Computed values

[r2SCAN+rVV10] CsAg2LaCl6 (space group C2/c, no. 15): 5p orbital population per Cs atom (occupied states) = 6.0, occupied Cs 5p band center relative to the valence band maximum = -6.98 eV, 4d orbital population per Ag atom (occupied states) = 9.9, occupied Ag 4d band center relative to the valence band maximum = -1.88 eV, 5d orbital population per La atom (occupied states) = 1.5, 4f orbital population per La atom (occupied states) = 0.2